Calculated properties

[HISS] scheelite SrWO4 in I41/a, +1.5% uniaxial strain along [110]: computed direct band gap = 6.822 eV
[HSE06] In₂GaAl₂As₅ in Imm2: computed direct band gap = 1.372 eV
[DD-r²SCANH] K₂BeGeTe₄ in I-4, biaxial ε∥ = +3%, (001) plane: computed direct band gap = 2.309 eV
[HISS+SOC] In₅P₂As₂Sb in I-4m2: computed direct band gap = 0.621 eV
[r2SCAN] Zn₅S₂SeTe₂ in Cm, biaxially strained by +2% in the (001) plane, cell otherwise fixed: computed direct band gap = 1.435 eV
[HSE06] CaZrPbO5 in P-1, +1.2% uniaxial strain along [100]: computed direct band gap = 3.105 eV
[mBJ] Cs2YbCl4 in I4/mmm (remark: 4f levels left out): computed direct band gap = 7.639 eV
[HISS] Li3N in Pm-3m: computed direct band gap = 3.158 eV